Calculated properties

## yttrium gallium iodide (YGaI4) (No. 12), two-dimensional structure, 1 layer
r²SCAN+rVV10 results
mean nearest-neighbour (NN) spacing: 3.048 Å
thickness excluding van der Waals radii: 3.499 Å
a-axis length: 4.399 Å
cell parameter along the b axis: 7.983 Å

## MgPd2 intermetallic (No. 62), (0 0 1) face, 12.2 Å film
r²SCAN results
mean nearest-neighbour (NN) spacing: 2.646 Å
slab thickness between the outermost nuclei: 10.67 Å
smallest interatomic separation: 2.551 Å

## Cd3O2Cl2 (P21/c), (001) surface, 14.9 Å film
r²SCAN results
mean nearest-neighbour (NN) spacing: 2.277 Å
slab thickness between the outermost nuclei: 14.08 Å
smallest interatomic separation: 2.032 Å

## CoTeI (No. 59), two-dimensional structure, 2 layers
r²SCAN+rVV10 results
mean nearest-neighbour (NN) spacing: 2.549 Å
thickness excluding van der Waals radii: 14.20 Å
average interlayer spacing: 8.347 Å

## barium molybdenum oxide (Ba3MoO6) (No. 12), (0 1 0) face, 9.1 Å film
HSE results
mean nearest-neighbour (NN) spacing: 2.108 Å
slab thickness between the outermost nuclei: 8.568 Å
smallest interatomic separation: 1.776 Å

## Ga2S3 (gallium(III) sulfide) (No. 8), (0 1 0) face, 7.3 Å film
GGA-PBEsol results
mean nearest-neighbour (NN) spacing: 2.221 Å
slab thickness between the outermost nuclei: 8.131 Å
smallest interatomic separation: 2.138 Å

## SrRhSn intermetallic (No. 129), (1 0 0) face, 6.7 Å film
r²SCAN results
mean nearest-neighbour (NN) spacing: 2.779 Å
slab thickness between the outermost nuclei: 5.052 Å
smallest interatomic separation: 2.570 Å

## Sr2MgAu intermetallic (No. 123), (1 1 0) face, 8.1 Å film
r²SCAN results
mean nearest-neighbour (NN) spacing: 3.272 Å
slab thickness between the outermost nuclei: 5.511 Å
smallest interatomic separation: 3.120 Å

## nickel tin antimonide (Ni3Sn2Sb2) (No. 8), (0 1 0) face, 10.1 Å film
r²SCAN results
mean nearest-neighbour (NN) spacing: 2.539 Å
slab thickness between the outermost nuclei: 8.358 Å
smallest interatomic separation: 2.485 Å

## Ba2Sr3Pd intermetallic (No. 71), (1 0 0) face, 11.0 Å film
r²SCAN results
mean nearest-neighbour (NN) spacing: 3.457 Å
slab thickness between the outermost nuclei: 9.290 Å
smallest interatomic separation: 2.958 Å

## calcium cadmium antimonide (Ca2CdSb2) (No. 36), (1 0 0) face, 9.2 Å film
HSE results
mean nearest-neighbour (NN) spacing: 2.930 Å
slab thickness between the outermost nuclei: 7.545 Å
smallest interatomic separation: 2.780 Å

## LiYbO2 (lithium ytterbium oxide), film, in (001) orientation,, about 7 Å thick, with Er for the outermost Yb
GGA-PBEsol results
remark: doubtful
mean nearest-neighbour (NN) spacing: 2.183 Å
thickness excluding van der Waals radii: 5.363 Å
nearest-neighbour distance from a substitution site to the rest of the slab: 2.168 Å

## HfAuAl (P-62m), (10-10) surface, 11.7 Å film
r²SCAN results
mean nearest-neighbour (NN) spacing: 2.653 Å
slab thickness between the outermost nuclei: 10.23 Å
smallest interatomic separation: 2.568 Å

## SnSeTe (C2/m), (100) surface, 11.6 Å film
GGA-PBEsol results
mean nearest-neighbour (NN) spacing: 2.805 Å
slab thickness between the outermost nuclei: 9.230 Å
smallest interatomic separation: 2.715 Å

## ordered AlP0.75As0.25 (No. 156), (11-20) face, 3.9 Å film
HSE results
mean nearest-neighbour (NN) spacing: 2.304 Å
slab thickness between the outermost nuclei: 2.540 Å
smallest interatomic separation: 2.289 Å

## HfNi2B2 (I4/mmm), (100) surface, 8.5 Å film
r²SCAN results
mean nearest-neighbour (NN) spacing: 2.039 Å
slab thickness between the outermost nuclei: 6.753 Å
smallest interatomic separation: 1.745 Å

## SrCa2Al, (110) film, about 8 Å thick (on the ordered crystal's own axes), with Sc for the outermost Ca
GGA-PBEsol results
mean nearest-neighbour (NN) spacing: 3.037 Å
thickness excluding van der Waals radii: 6.188 Å
nearest-neighbour distance from a substitution site to the rest of the slab: 2.881 Å

## NbCu2 intermetallic (No. 194), (10-10) face, 12.5 Å film
r²SCAN results
mean nearest-neighbour (NN) spacing: 2.507 Å
slab thickness between the outermost nuclei: 11.30 Å
smallest interatomic separation: 2.362 Å

## strontium tin selenide (SrSn2Se3) (No. 164), (10-10) face, 7.4 Å film
GGA-PBEsol results
mean nearest-neighbour (NN) spacing: 2.741 Å
slab thickness between the outermost nuclei: 6.170 Å
smallest interatomic separation: 2.610 Å

## molybdenum chromium carbide (Mo3CrC4) (No. 44), (1 0 0) face, 5.7 Å film
r²SCAN results
mean nearest-neighbour (NN) spacing: 2.024 Å
slab thickness between the outermost nuclei: 4.204 Å
smallest interatomic separation: 1.929 Å

## RhPd intermetallic (No. 164), (10-10) face, 9.4 Å film
r²SCAN results
mean nearest-neighbour (NN) spacing: 2.655 Å
slab thickness between the outermost nuclei: 7.830 Å
smallest interatomic separation: 2.587 Å

## Ca2CuO2Cl2 (calcium copper oxychloride) (No. 139), (1 0 0) face, 9.6 Å film
r²SCAN results
mean nearest-neighbour (NN) spacing: 2.294 Å
slab thickness between the outermost nuclei: 7.825 Å
smallest interatomic separation: 1.908 Å

## V5Mn6Si (Cmmm), (010) surface, 12.0 Å film
GGA-PBEsol results
remark: doubtful
mean nearest-neighbour (NN) spacing: 2.401 Å
slab thickness between the outermost nuclei: 10.10 Å
smallest interatomic separation: 2.362 Å

## MgLaY intermetallic (No. 107), (1 0 0) face, 3.7 Å film
r²SCAN results
mean nearest-neighbour (NN) spacing: 3.340 Å
slab thickness between the outermost nuclei: 2.282 Å
smallest interatomic separation: 3.207 Å

## scandium iron selenide (Sc6FeSe2) (No. 189), (10-10) face, 12.7 Å film
r²SCAN results
mean nearest-neighbour (NN) spacing: 2.698 Å
slab thickness between the outermost nuclei: 11.10 Å
smallest interatomic separation: 2.486 Å

## Na3VBr6 (C2), (100) surface, 13.4 Å film
r²SCAN results
mean nearest-neighbour (NN) spacing: 2.641 Å
slab thickness between the outermost nuclei: 13.21 Å
smallest interatomic separation: 2.446 Å

## Nb3MoRu intermetallic (No. 63), (1 1 0) face, 8.7 Å film
r²SCAN results
mean nearest-neighbour (NN) spacing: 2.617 Å
slab thickness between the outermost nuclei: 7.908 Å
smallest interatomic separation: 2.538 Å

## B20 PtAl, (0 0 1) face, 4.9 Å film
r²SCAN results
mean nearest-neighbour (NN) spacing: 2.502 Å
slab thickness between the outermost nuclei: 3.090 Å
smallest interatomic separation: 2.480 Å

## cobalt nickel silicide (Co2NiSi3) (No. 164), (10-10) face, 13.5 Å film
r²SCAN results
mean nearest-neighbour (NN) spacing: 2.310 Å
slab thickness between the outermost nuclei: 12.47 Å
smallest interatomic separation: 2.194 Å

## Zr8Cu intermetallic (No. 139), (1 0 0) face, 18.9 Å film
r²SCAN results
mean nearest-neighbour (NN) spacing: 3.008 Å
slab thickness between the outermost nuclei: 17.18 Å
smallest interatomic separation: 2.651 Å

## SrCuZn3 intermetallic (No. 63), (1 0 0) face, 12.0 Å film
r²SCAN results
mean nearest-neighbour (NN) spacing: 2.621 Å
slab thickness between the outermost nuclei: 11.93 Å
smallest interatomic separation: 2.413 Å

## Ti3NbFe2 intermetallic (No. 123), (1 1 0) face, 4.1 Å film
r²SCAN results
mean nearest-neighbour (NN) spacing: 2.382 Å
slab thickness between the outermost nuclei: 2.127 Å
smallest interatomic separation: 2.296 Å